Simulation summary

| Compound | Space group | Method | Result |
|---|---|---|---|
| Zr2Ta2SiGe | Imma | DFT-r2SCAN | mean interatomic distance between silicon and its 9 nearest neighbouring atoms 2.779 Å |
| Mg6Ga3Si2Ge | C2 | DFT-PBEsol | mean interatomic distance between silicon and its 9 nearest neighbouring atoms 2.779 Å; mean interatomic distance between germanium and its 9 nearest neighbouring atoms 2.806 Å |